Hg3SeTe4Zn2 in C2 by B1WC (remark: doubtful: it includes the strain energy of another functional's geometry) -> ΔH_mix relative to Zn5SeTe4 (I-4) and Hg5SeTe4 (I-4) 4.095 meV atom⁻¹